DFT results

PBEsol gives InB3N4 (#8) ((001) biaxial strain, ε = +1%) a calculated smallest direct gap of 0.847 eV.
r2SCAN gives InKS (#11) a calculated smallest direct gap of 1.576 eV.
CAM-B3LYP predicts that cubic diamond (C) ((110) biaxial strain, ε = -2.4%) has a calculated smallest direct gap of 9.859 eV, an energy relative to the unstrained cell of 28.30 meV/atom and a mean in-plane stress, positive in tension of -34.73 GPa. Experiment gives unstrained C (diamond, Fd-3m) a smallest direct gap of 7.02 eV (single crystal, 295 K, reflectance).
PBE0 predicts that Ru3As7P5 (#1) (+3% uniaxial strain parallel to [010]) has a calculated smallest direct gap of 2.377 eV.
GLLB-SC gives Ar (Pm-3n) (at 1.5 GPa) a calculated smallest direct gap of 14.33 eV. As measured, Ar (solid, Fm-3m) at ambient pressure has a band gap of 14.17 eV (Wannier exciton series limit, exciton absorption spectra).
HSE06+D3(BJ) predicts that SnHf2SSe5 (#8) has a calculated smallest direct gap of 0.853 eV and a hole mass (harmonic mean over directions) of 0.417 m_e.
HSE06 predicts that ThCdNAs (R-3m) (+1.5% uniaxial strain along [11-20]) has a calculated smallest direct gap of 1.224 eV, an energy relative to the unstrained cell of 1.832 meV/atom and a uniaxial stress, positive in tension of 1.867 GPa.
TASK predicts that zinc-blende CdTe (F-43m) (at 1 GPa) has a calculated smallest direct gap of 1.988 eV. When CdTe (zincblende, F-43m) at ambient pressure is measured, the band gap is 1.56 eV (300 K).
HSE06 gives GaAl2B2N5 (R3m) (-0.75% biaxial strain in the (0001) plane) a calculated smallest direct gap of 5.038 eV.
r2SCAN predicts that CsBr2 (#12) has a calculated smallest direct gap of 2.232 eV.
LDA predicts that KCa2InBr6 (R3) (on the lattice of KSr2InBr6) has a calculated smallest direct gap of 3.600 eV.
HSE06 predicts that CdCu2GeSeTe3 (#8) has a calculated smallest direct gap of 0.720 eV.
HISS predicts that Sc5Al2N7 (R-3m) has a calculated smallest direct gap of 3.097 eV.
ωB97X predicts that YScGaN3 (P3m1) (+1.5% uniaxial strain along [1-100]) has a calculated smallest direct gap of 7.600 eV.
AM05 gives antifluorite Li2O ((110) biaxial strain, ε = +1.6%) a calculated smallest direct gap of 5.090 eV.
evGW0@r2SCAN predicts that In2ScYN4 (#25) (ε = -3% along [001], all other strain components zero) has a calculated smallest direct gap of 2.851 eV.